We ran PBE on FePtNi (space group P3m1, #156) (-1% (0001) biaxial strain) and found that its volume is 13.0 Å³/atom.
We ran PBE on Pb2ZrTiO6 (space group P4mm) and found that its lattice constant a is 5.672 Å, its lattice constant c is 4.433 Å, its density is 7.561 g/cm³ and its mean distance to the nearest neighbour is 2.047 Å.
When Ag3Cu3Sn2 (space group Pm) (+3% shear strain between [010] and [100]) is calculated with PW91, the density of states within about 0.2 eV of the Fermi level is 0.285 states/eV per atom.
When MgCdSn2O6 (space group R3, #146) (at 5 GPa) is calculated with HSE06@PBE, the calculated smallest direct gap is 3.607 eV.